r2SCAN+rVV10 run on NaInS2 (No. 166) finished: enthalpy of formation = -1.1 eV/atom
GGA-PBE run on PrCuOSe (No. 129) finished: enthalpy of formation = -1.9 eV/atom
GGA-PBE run on Li4CuAlS4 (No. 11) finished: enthalpy of formation = -1.1 eV/atom
r2SCAN+rVV10 run on cubic barium difluoride (No. 225) finished: enthalpy of formation = -4.2 eV/atom; vs lab value: formation enthalpy = -1207.1 kJ/mol (298 K)
GGA-PBE run on La2CuNSe2 (Ibam) finished: enthalpy of formation = -1.4 eV/atom
r²SCAN run on Cs2SrSn4 (No. 63) finished: enthalpy of formation = -0.4 eV/atom
r²SCAN run on VCrNiAl7 (No. 139) finished: enthalpy of formation = -0.3 eV/atom
r²SCAN run on BaNi5Ge3 (No. 63) finished: enthalpy of formation = -0.4 eV/atom
r2SCANh run on monoclinic zirconium(IV) oxide (No. 14) finished: enthalpy of formation = -3.8 eV/atom; vs lab value: formation enthalpy = -262.3 kcal/mol (monoclinic, 298 K)
LDA run on LaPt2Al3 (No. 12) finished: enthalpy of formation = -1.0 eV/atom
r²SCAN run on LuTa2WB8 (No. 191) finished: enthalpy of formation = -0.6 eV/atom
r2SCAN+U run on MnCrWO6 (C2) finished: enthalpy of formation = -2.1 eV/atom
r2SCAN+U run on Sr2CoGe2O7 (P-421m) finished: enthalpy of formation = -2.4 eV/atom
r²SCAN run on EuHg3 (No. 194) finished: enthalpy of formation = -0.5 eV/atom
r²SCAN run on Th2GeP2 (No. 129) finished: enthalpy of formation = -1.3 eV/atom
r²SCAN run on V6CoRh (Pm-3) finished: enthalpy of formation = -0.3 eV/atom